Computed values

When a neutral Ga-on-P antisite defect (Ga_P) in Ga4Al2PAs5 (R3, no. 146) (supercell of 48 atoms) is calculated with HISS (remark: doubtful), the net spin moment of the cell is 2 μB.
We ran LDA+U on a neutral Ba vacancy (V_Ba) (23-fold site) in Ba3MnGe2O8 (P-3m1, no. 164) (supercell of 28 atoms) and found that its net spin moment of the cell is 8 μB and its largest spin moment on one atom is 4.128 μB.
We ran GGA-PBEsol on N on the O site (N_O) (next to 1 Ge) in ordered USi0.5Ge0.5O4 (I-4, no. 82) (12.5% N doping) and found that its net spin moment of the cell is 3 μB and its largest spin moment on one atom is 1.277 μB.
When Co on the Mg site (Co_Mg) in MgAl2O4 (magnesium aluminum oxide) (Cmcm, no. 63) (1/6 substitution) is calculated with r²SCAN, the net spin moment of the cell is 3 μB and the largest spin moment on one atom is 2.625 μB.
We ran GGA-PBEsol on Si on the Bi site (Si_Bi) in MnBiSe2I (C2/m, no. 12) (16.7% Si doping) (remark: not the ground state) and found that its net spin moment of the cell is 29 μB and its largest spin moment on one atom is 4.283 μB.
When Bi on the Cu site (Bi_Cu) in a sheet of Cu2CrSe4 (1/8 substitution) is calculated with GGA-PBEsol, the net spin moment of the cell is 2 μB and the largest spin moment on one atom is 0.911 μB.
We ran GGA-PBEsol on Hf substituting for Ag (4-fold site) in Ag6SiSO8 (I41/amd) (1 in 12) (remark: doubtful) and found that its net spin moment of the cell is 0.452 μB and its largest spin moment on one atom is 0.026 μB.
When Rh on the Pb site (Rh_Pb) in tetragonal lead titanium oxide (1/8 substitution) is calculated with GGA-PBEsol, the net spin moment of the cell is 1 μB and the largest spin moment on one atom is 0.537 μB.
We ran GGA-PBEsol on Ti on the Hg site (Ti_Hg) in stannite-type Cu2HgSiTe4 (1/4 substitution) (remark: doubtful: the moment doesn't fit the electron count, so bands are partly filled on this k-mesh) and found that its net spin moment of the cell is 1.597 μB and its largest spin moment on one atom is 1.251 μB.
We ran r2SCAN+rVV10 on a neutral B vacancy (Vac_B) in VB2F8 (C2/m, no. 12) (supercell of 33 atoms) and found that its net spin moment of the cell is 6 μB and its largest spin moment on one atom is 2.264 μB.
When a neutral P vacancy (V_P) (6-fold site) in ordered Cs1.5Rb0.5AuP (Pm, no. 6) (supercell of 32 atoms) is calculated with GGA-PBEsol (remark: doubtful), the net spin moment of the cell is 0.249 μB and the largest spin moment on one atom is 0.006 μB.
We ran GGA-PBEsol on a neutral Co vacancy (V_Co) in shandite Co3Sn2Se2 (supercell of 28 atoms) (remark: doubtful) and found that its net spin moment of the cell is 0.000 μB.
We ran PBEsol+SOC on Ir on the Ge site (Ir_Ge) in half-Heusler TiPtGe (1/8 substitution) (remark: doubtful: the moment doesn't fit the electron count, so bands are partly filled on this k-mesh) and found that its net spin moment of the cell is 0.544 μB, its largest spin moment on one atom is 0.195 μB and its largest orbital moment on one atom, in size is 0.080 μB.
We ran r²SCAN on Sb on the Se site (Sb_Se) in Rb2Cd2OSe2 (C2/m, no. 12) (1/8 substitution) (remark: doubtful) and found that its net spin moment of the cell is 0.333 μB and its largest spin moment on one atom is 0.103 μB.
When C on the N site (C_N) (site 1 of 3) in InGa5N3As3 (P3m1, no. 156) (1/12 substitution) is calculated with HSE (remark: doubtful), the net spin moment of the cell is 0.500 μB and the largest spin moment on one atom is 0.069 μB.
When Se on the Cl site (Se_Cl) in Cs2AgInCl6 (cesium silver indium chloride) (I4/mmm, no. 139) (1/18 substitution) is calculated with r²SCAN, the net spin moment of the cell is 1 μB and the largest spin moment on one atom is 0.587 μB.
When Si substituting for P in LaPS (Pnma) (1 in 8) is calculated with optB88-vdW (remark: doubtful), the net spin moment of the cell is 0.485 μB and the largest spin moment on one atom is 0.065 μB.
When Cr on the Sc site (Cr_Sc) in delafossite ScCuO2 (R-3m, no. 166) (1/7 substitution) is calculated with TM, the net spin moment of the cell is 3 μB and the largest spin moment on one atom is 2.787 μB.
We ran GGA-PBEsol on a neutral O vacancy (next to 2 Hf and 1 Ir) in Hf2WIrO8 (Cmmm) (24-atom cell) and found that its net spin moment of the cell is 0.000 μB and its largest spin moment on one atom is 0.000 μB.
When a neutral In vacancy (V_In) (4-fold site) in CuBiIn4Se8 (R3m, no. 160) (supercell of 28 atoms) is calculated with GAM (remark: doubtful: the moment doesn't fit the electron count, so bands are partly filled on this k-mesh), the net spin moment of the cell is 0.770 μB and the largest spin moment on one atom is 0.088 μB.
We ran EV93 on Mg on the Au site (Mg_Au) in K5AuO2Te (P4/mmm, no. 123) (1/4 substitution) and found that its net spin moment of the cell is 1.002 μB and its largest spin moment on one atom is 0.026 μB.
We ran r2SCAN+D3(BJ) on S on the I site (S_I) in ordered BiSeCl0.5I0.5 (P3m1, no. 156) (1/4 substitution) and found that its net spin moment of the cell is 1 μB and its largest spin moment on one atom is 0.309 μB.
We ran MS-B86bl on a neutral Ti-on-Hf antisite defect (Ti_Hf) (site 2 of 2) in Hf2TiVO8 (Pmmm, no. 47) (supercell of 36 atoms) and found that its net spin moment of the cell is 3 μB and its largest spin moment on one atom is 1.038 μB.
We ran GGA-PBEsol on Ti on the Ta site (Ti_Ta) in CuTa2O6 (copper(II) tantalate) (P-1, no. 2) (1/8 substitution) (remark: not the ground state; doubtful: two programs disagree under PBEsol) and found that its net spin moment of the cell is 3 μB.